Simulation summary

optB86b-vdW gives ZrTi3Si8 in Amm2 (remark: doubtful: it includes the strain energy of another functional's geometry) a formation energy of -0.59 eV per atom.
rev-vdW-DF2 gives Fe3Ni3Se8 in C2/m (remark: doubtful: it includes the strain energy of another functional's geometry) a formation energy of -0.25 eV per atom.